First-principles data

Calculations on rhombohedral Ga6InP7 (space group R3m, #160) with MACE-MPA-0 (machine-learned potential) yield a lowest zone-center optical phonon frequency (negative if imaginary) of 39.37 cm⁻¹.
Calculations on Zn2GeO4 (space group I-42m) (on the lattice of Zn2SiO4) with PBEsol+D3(BJ) yield a calculated bandgap of 2.14 eV. Experimentally, unstrained Zn2GeO4 (R-3) has a band gap of 4.68 eV.
Calculations on rhombohedral I6LiNaSn2 (space group R3, #146) with PBEsol yield an electron effective mass of 0.52 m_e.
With PET-MAD-S 1.6+D3(BJ) (machine-learned potential), we obtain for wurtsalt N2ZnZr a cell volume per atom of 12.1 A^3/atom.